Simulation summary

r2SCAN+rVV10 run on LiPO2F2 in Cmcm finished: volume = 11.1 Å³/atom
DD-r2SCANH run on NaBeP in P4/nmm, tetragonal finished: calculated band gap = 2.61 eV
r2SCAN+rVV10 run on SnICl in Pnma, orthorhombic finished: formation energy = -0.89 eV/atom
r2SCAN run on Pd2CuAuBe in P4/nmm, tetragonal finished: density = 12.11 g/cm³, cohesive energy = 4.19 eV/atom, states at Fermi level = 0.26 per eV per atom